We ran r2SCAN on rhodium at an interstitial site in monoclinic HfO$_2$ in P2$_1$/c (μ$_{tot}$(q = +2) = 1 μB, μ$_{tot}$(q = +1) = 0 μB) and found that its generalized coordinate change ΔQ, charge states +2/+1 is 2.44 amu^½ Å and its largest atomic displacement between the +2 and +1 charge states is 0.16 Å.
When interstitial H near the interface of amorphous HfO2 on amorphous InGa3Zn2O8 (6.3 Å into the amorphous InGa3Zn2O8 from interface 1, bonded to 1 O at charge +1, bonded to 1 Ga + 1 Zn at charge -1) is calculated with HSE06 (remark: one site in one model; one charge is only metastable; the glass itself may hold the carrier; includes a wider rearrangement of the stack; not converged with the cell's size; this method missed its lab check; includes rebonding), the offset ΔQ of the potential energy minima in the configuration coordinate diagram, +1/-1 is 24.4 amu^½ Å.